DFT results

[r2SCAN+rVV10] triclinic C32H22As2N4O2 (space group P-1): avg. Bader vol. (C) = 11.2 Å³, avg. Bader vol. (H) = 6.4 Å³, avg. Bader vol. (As) = 10.1 Å³, avg. Bader vol. (O) = 16.4 Å³, avg. Bader vol. (N) = 16.9 Å³